DFT results

crystal  system  method  remark  result
MoOCl4(ads) → MoOCl3(ads) + Cl(ads) on Mo(110) at a B precoverage of 23.2 nm⁻²  A = 1.12 nm²  harmonic transition-state theory on optB88-vdW//rev-vdW-DF2  the same calculation in rev-vdW-DF2 missed its lab check on clean surfaces' barriers  base-10 logarithm of the per-site reverse rate constant in s⁻¹ at 300 °C and unit coverages -2.6; log10 of the fraction of gas-phase collisions with the surface that lead to reaction at 300 °C 0.0
F-precovered Ir(111) (7.8 × 10¹⁴ F cm⁻²): H2* → 2 H*  A = 1.03 nm²  harmonic transition-state theory on optB88-vdW//rev-vdW-DF2  the same calculation in rev-vdW-DF2 missed its lab check on clean surfaces' barriers  base-10 logarithm of the per-site reverse rate constant in s⁻¹ at 300 °C and unit coverages 11.2; log10 of the probability of reaction per impinging gas molecule at 300 °C, provided the layer does not block it 0.0
surface reaction SiHBr2(a) → SiBr2(a) + H(a) on the Si termination of hexagonal MoSi2(10-11)  -  harmonic transition-state theory on optB88-vdW//rev-vdW-DF2  the same calculation in rev-vdW-DF2 missed its lab check on barriers; no saddle, as the path falls straight to the products  base-10 logarithm of the per-site reverse rate constant in s⁻¹ at 300 °C and unit coverages 6.7
SiI3N(CH3)2* dissociation to N(CH3)2* + SiI3* on TaSi2(10-12)-Si  -  harmonic transition-state theory on RPBE//rev-vdW-DF2  only an estimate, as no saddle converged; further bonds break past the saddle  base-10 logarithm of the per-site reverse rate constant in s⁻¹ at 300 °C and unit coverages 1.1; log10 of the fraction of gas-phase collisions with the surface that lead to reaction at 300 °C -13.9
the reaction SiH2(CH3)2* → SiH(CH3)2* + H* on Ru(0001)  -  harmonic transition-state theory on RPBE//rev-vdW-DF2  it probably has a faster way to split; no saddle was found on the path; a reactant or product has no intact minimum  base-10 logarithm of the per-site reverse rate constant in s⁻¹ at 300 °C and unit coverages 12.7
the reaction SiBr3Cl* → SiBr3* + Cl* on Si-terminated C49-TiSi2(021) (axes a < c < b)  -  harmonic transition-state theory on RPBE//rev-vdW-DF2  -  base-10 logarithm of the per-site reverse rate constant in s⁻¹ at 300 °C and unit coverages -1.0; log10 of the fraction of gas-phase collisions with the surface that lead to reaction at 300 °C -14.5
reaction Ni(EtCp)* → Ni(cyclo[C(CHCH3)CHCHCHCH])* + H* on Si-terminated NiSi2(111)  -  harmonic transition-state theory on rev-vdW-DF2  this method missed its lab check on barriers; a bond is so stretched that an adsorbate may be little more than its pieces  base-10 logarithm of the per-site reverse rate constant in s⁻¹ at 300 °C and unit coverages 5.1
the reaction Al(CH3)3Cl* + Rh(CO)2* → Al(CH3)2Cl* + Rh(CH3)(CO)2* on Al/Rh-terminated RhAl(110)  -  harmonic transition-state theory on r2SCAN+rVV10//rev-vdW-DF2  the same calculation in rev-vdW-DF2 missed its lab check on barriers  base-10 logarithm of the per-site reverse rate constant in s⁻¹ at 300 °C and unit coverages 3.8
dissociation of SiCl3N(C(CH3)(NCH3))(CH3)* into Me-amd* and SiCl3* on the Si-terminated IrSi(011) surface (axes b < a < c)  Me-amd: N,N'-dimethylacetamidinate  harmonic transition-state theory on rev-vdW-DF2  this method missed its lab check on barriers; only an estimate, as no saddle converged  base-10 logarithm of the per-site reverse rate constant in s⁻¹ at 300 °C and unit coverages -6.5; log10 of the fraction of gas-phase collisions with the surface that lead to reaction at 300 °C -0.5
the reaction SiH3OC(CH3)(CHC(CH3)(O))* → SiH2OC(CH3)(CHC(CH3)(O))* + H* on Rh(211)  -  harmonic transition-state theory on optB88-vdW//rev-vdW-DF2  the same calculation in rev-vdW-DF2 missed its lab check on barriers; it probably has a faster way to split; the saddle is mainly another motion than the bond's breaking  base-10 logarithm of the per-site reverse rate constant in s⁻¹ at 300 °C and unit coverages -3.0; log10 of the fraction of gas-phase collisions with the surface that lead to reaction at 300 °C 0.0
reaction Co(acac)3* → Co(CH3C(O)CHC(CH2)O)(acac)2* + H* on Si-terminated CoSi2(111)  acac: acetylacetonate  harmonic transition-state theory on RPBE//rev-vdW-DF2  -  base-10 logarithm of the per-site reverse rate constant in s⁻¹ at 300 °C and unit coverages 4.1; log10 of the fraction of gas-phase collisions with the surface that lead to reaction at 300 °C -29.0
surface step AlH2* + CuCl* → AlH2Cl* + Cu* on the aluminum-terminated (001) face of θ-CuAl2  -  harmonic transition-state theory on r2SCAN+rVV10//rev-vdW-DF2  the same calculation in rev-vdW-DF2 missed its lab check on barriers; the surface itself rearranges; the saddle is only one stage's, and another may be higher; DFT didn't follow the whole path  base-10 logarithm of the per-site reverse rate constant in s⁻¹ at 300 °C and unit coverages 8.4
formation of CH3CH(CH3)CH3* and TaF4* from Ta(CH3CH(CH2)CH3)F4* and H* on the Al termination of Al3Ta(110)  -  harmonic transition-state theory on optB88-vdW//rev-vdW-DF2  the same calculation in rev-vdW-DF2 missed its lab check on barriers  base-10 logarithm of the per-site reverse rate constant in s⁻¹ at 300 °C and unit coverages 2.4
Nb(CH3)3* dissociation to Nb(CH3)2* + CH3* on NbSi2(10-12)-Si  -  harmonic transition-state theory on RPBE//rev-vdW-DF2  a bond is so stretched that an adsorbate may be little more than its pieces; an earlier saddle may be higher; only an estimate, as no saddle converged  base-10 logarithm of the per-site reverse rate constant in s⁻¹ at 300 °C and unit coverages 5.9
Co(CH2CHCH)* → Co* + CH2CHCH* on the Al/Co-terminated (110) surface of CoAl  -  harmonic transition-state theory on RPBE//rev-vdW-DF2  may include the slab's own magnetism; the program warned about an electronic state  base-10 logarithm of the per-site reverse rate constant in s⁻¹ at 300 °C and unit coverages 8.7
reaction AlH(acac)* → Al(acac)* + H* on Al/Ir-terminated IrAl(110)  acac: acetylacetonate  harmonic transition-state theory on r2SCAN+rVV10//rev-vdW-DF2  the same calculation in rev-vdW-DF2 missed its lab check on barriers  base-10 logarithm of the per-site reverse rate constant in s⁻¹ at 300 °C and unit coverages 11.4